Computed values

formula  space group  method  result
Fe4Ni3Pd  Pmma  DFT-r2SCAN  magnetisation 1.73 T; spin polarisation at Fermi level -56 %
Pd15InBi4  P4/mmm  DFT-r2SCAN  electrons per atom (filled shells, Bi 6s) 1.7; band centre from the Fermi level (filled shells, Bi 6s) -11.54 eV; electrons per atom (filled shells, Bi 6p) 2.9; band centre from the Fermi level (filled shells, Bi 6p) -4.77 eV
Na2In2TeS3  C2  r2SCAN+rVV10  formation energy -0.96 eV/atom
C8H8O3S  P2_1/c  r2SCAN+rVV10  electron mass (at 5° from a) 2.9 m_e; electron mass (at 5° from the normal to the ab plane) 20 m_e; electron mass (along b) 25 m_e
Bi3O5  P-1  DFT-r2SCAN  elastic constant (C24) 5.4 GPa; elastic constant (C25) 9.8 GPa; elastic constant (C26) 9.6 GPa; elastic constant (C34) -8.2 GPa; elastic constant (C35) 17.8 GPa; elastic constant (C36) 1.5 GPa
Ti2InC  P63/mmc  DFT-r2SCAN  interband ε2 (0.5 eV) 24; interband ε2 (0.75 eV) 32; interband ε2 (1 eV) 25; interband ε2 (1.25 eV) 18; interband ε2 (1.5 eV) 21; interband ε2 (2 eV) 23
Zr3CBi  Cmmm  DFT-r2SCAN  interband ε2 (0.5 eV) 52; interband ε2 (0.75 eV) 31; interband ε2 (1 eV) 26; interband ε2 (1.25 eV) 24; interband ε2 (1.5 eV) 22; interband ε2 (2 eV) 16
Sr2CaGe2  P4/mbm  DFT-r2SCAN  shear modulus 26.1 GPa; Young's modulus 63.5 GPa; Poisson ratio 0.22; density 3.94 g/cm³; hydrostatic bulk modulus 37.5 GPa; universal anisotropy index 0.68